Computed values

* silicon, Zr(i), charge +2, spin 1, about C3v symmetry, nucleus: Si with 4 Si at 2.33 to 2.36 Å, 4.85 Å from the atom with the most spin, mean of 3 alike: PBEsol on HSE06 geometries net spin on the atom (in its Voronoi cell) 0.015 electrons